With r²SCAN, we obtain for a (110)-oriented surface of MgTaRh2 in P4/mmm (8.6-Å-thick slab) an E_vac − EF of 4.47 eV. With r²SCAN, we obtain for SmScO3 in Pnma a magnetization M of 1.00 μ_B/atom. Calculations on Ga_Cd (site 2 of 2) in AcCd2BiO6 in R3 (1-in-6 replacement) with PBEsol (remark: doubtful: the moment doesn't fit the electron count, so bands are partly filled on this k-mesh) yield a total magnetization of the cell of 0.875 μ_B and a largest single-site spin moment (m_max) of 0.163 μ_B. Calculations on a (101)-oriented surface of Cr2Rh3Zn in P4/mmm (5.7-Å-thick slab) with PBEsol yield a surface energy σ of 2.43 J/m². Calculations on a (100)-oriented surface of WMo2Ge4Si2 in Fmm2 (9.2-Å-thick slab) with PBEsol yield an E_vac − EF of 4.40 eV. Calculations on Bi_S (next to 3 Ga) in ordered Ga0.875Al0.125Se0.75S0.25 in P3m1 (1-in-6 replacement) with r2SCAN+D3(BJ) yield an a of 3.749 Å, a lattice constant c of 31.76 Å, an average distance from the dopant site to its 3 nearest neighbors of 2.642 Å and a change in average atomic volume of 1.635 %. Calculations on a (100)-oriented surface of Ca3Zn in Pnma (3.9-Å-thick slab) with HSE06 yield a N(E) within ~0.2 eV of EF of 0.584 states/eV per atom. Calculations on a neutral H interstitial in Cd4FeOSe4 in I-4 (30-atom cell) with r2SCAN+rVV10 yield a N(E) within ~0.4 eV of EF of 0.194 states/eV per atom, a spin polarization P close to the Fermi level of -84.22 %, a total magnetization of the cell of 11.33 μ_B and a largest single-site spin moment (m_max) of 3.344 μ_B. Calculations on Mn4FeCo3Al4 in I4mm with r²SCAN (remark: doubtful: it relaxed to a cell whose proportions differ from the given one's by over 8%) yield a V/N of 12.5 Å3/atom. Calculations on neutral Ni_Ga in Fe6NiGaN2 in Fm-3m (periodic cell with 40 atoms) with r2SCAN+rVV10 yield a N(E) within ~0.4 eV of EF of 0.762 states/eV per atom, a spin polarization P close to the Fermi level of -71.48 %, a total magnetization of the cell of 63.92 μ_B and a largest single-site spin moment (m_max) of 2.554 μ_B. With r²SCAN, we obtain for Li_Zn in MgTiZn2 in P4/mmm (1-in-16 replacement) an a of 4.395 Å, a lattice constant c of 3.313 Å, an average distance from the dopant site to its 14 nearest neighbors of 2.925 Å and a change in average atomic volume of 0.393 %. With LDA, we obtain for a (010)-oriented surface of TaAu5 in Amm2 (5.6-Å-thick slab) (remark: doubtful: the cells may differ in a second way, such as a distortion that only some of them made, so their differences needn't come from the stated change) an E_vac − EF of 5.26 eV. Calculations on pyrite-type PtP2 in Pa-3 with HSE06 yield a calculated widest gap in the density of states around EF of 1.683 eV and a calculated energy of the lowest unoccupied state relative to the highest occupied state of 1.683 eV. Calculations on ordered Al0.2In0.8P0.6Sb0.4 in Imm2 with PBEsol yield a V/N of 27.5 Å3/atom. With r²SCAN, we obtain for the (101) surface of FePt5 in P4/mmm (8.0 Å film) a magnetization M of 0.71 μ_B/atom. Calculations on Sc_Ti (site 2 of 2) in Ti8GaC4 in C2/m (1-in-16 replacement) with r2SCAN-L (remark: doubtful: it includes the strain energy of another functional's geometry) yield a substitution energy E_sub of 0.25 eV. Calculations on neutral V_In (10-fold site) in In5Al in Fmmm (24-atom supercell, In-rich conditions) with r2SCAN+rVV10 (remark: doubtful) yield an energy of formation of 0.27 eV. With HSEsol, we obtain for AgCuAu2Sn2 in Cmme a calculated energy band gap of 0.00 eV. Calculations on a neutral Si vacancy (site 6 of 7) in Ge5Si7 in Pm (24-atom cell, Si-rich) with PBEsol yield an energy of formation of 2.51 eV. Calculations on a (001)-oriented surface of Mo2VO6 in P4_2/mnm (4.2-Å-thick slab) with AM05 (remark: doubtful: it includes the strain energy of another functional's geometry) yield a surface energy σ of 1.89 J/m². Calculations on BaCoSi in P4/nmm with r2SCAN+rVV10 yield a calculated energy band gap of 0.00 eV. Calculations on Nb2VW in Fm-3m with PBEsol yield a N(E) within ~0.2 eV of EF of 1.232 states/eV per atom and a ⟨vF⟩ of 5.137 10⁵ m/s. Calculations on Al_Sn (site 2 of 5) in Sn7ZnO8 in Amm2 (1-in-14 replacement) with r2SCAN+D3(BJ) yield an a of 3.626 Å, a unit-cell edge length b of 7.740 Å, a lattice constant c of 18.92 Å, an average distance from the dopant site to its 4 nearest neighbors of 1.807 Å and a change in average atomic volume of -3.415 %. With r2SCAN+D4, we obtain for a (010)-oriented surface of ordered In0.4Ga0.2Al0.4As in Imm2 (6.2-Å-thick slab) an IP of 5.20 eV.